First-principles data

1. copper(I) dicyanamide [Cmcm]: optB88-vdW conduction-band effective mass 0.39 m_0
2. Ba2AgAsO6 [I4/m]: N12 conduction-band effective mass 1.69 m_0